formula & space group & system & method & remark & site energy referenced to the most favourable position at the step [eV] \\
\hline
Al & Fm-3m & adsorbed atomic N on the (111) surface, unreconstructed, with the B step (close-packed, with a triangular microfacet), on the vicinal (332) surface with terraces 13.1 Å wide, one N per 8.5 Å of step, with N at the step, bonded to 2 Al of the step's edge and 1 Al of the step's foot & PBEsol & not checked against measurements; on a coarse k-mesh; may be a saddle & 0.20 \\